Compound  Symmetry  Theory  Absorption of a small sphere in water (400 to 700 nm) [μm²/μm³]  Absorption of a small sphere in water (700 to 1350 nm) [μm²/μm³]
ScInSn  P21/c  DFT (r2SCAN)  11  3.6
Ni3In2S2  R-3m  DFT (r2SCAN)  16  9.1
SrRu2Ga5  Immm  DFT (r2SCAN)  22  5.8
Au3In2Sn  P21/m  DFT (r2SCAN)  8.3  1.6
Sc2ZrRh  Imm2  DFT (r2SCAN)  18  5.6
YNi2IrB  P4/mmm  DFT (r2SCAN)  15  5.6
Ni3Si2  Fdd2  DFT (r2SCAN)  15  4.4
Ca2LaAl  P4mm  DFT (r2SCAN)  32  5.3
Nb6VW2  C2/m  DFT (r2SCAN)  12  4.4
MgSn3  P63/mmc  DFT (r2SCAN)  4.5  1.4
Y3Ni4In2  C2/m  DFT (r2SCAN)  20  6.4
YIrAl  Pnma  DFT (r2SCAN)  14  5.0
HfTa14Nb  Cmmm  DFT (r2SCAN)  20  3.2
CaNi3Zn2  P6/mmm  DFT (r2SCAN)  23  4.5
MgRuSb  Pnma  DFT (r2SCAN)  14  4.9
La4GaSe2S  P2/m  r2SCAN+rVV10  25  11
SbTeSe3  P21/m  r2SCAN+rVV10  15  4.5
MgHfAu2  P4/mmm  DFT (r2SCAN)  26  4.1
Zr5Ga2Sb2  Cmce  DFT (r2SCAN)  15  6.0
Sc2VGaN  P4/mmm  DFT (r2SCAN)  13  5.0
CaAuSi  Pnma  DFT (r2SCAN)  15  8.2
Ba2Pd6SiAs  R-3m  DFT (r2SCAN)  19  7.3
Ta5GaB2  I4/mcm  DFT (r2SCAN)  13  5.3
CaPdZn2  Cmcm  DFT (r2SCAN)  25  3.3